{"compound": "HfZrSnS2Te3Se", "space_group": "Cm, monoclinic", "method": "HISS", "remark": "doubtful: it includes the strain energy of another functional's geometry", "energy of mixing from HfZr2S2Te3Se and HfSn2S2Te3Se in the P1 structure [meV/atom]": -17.15}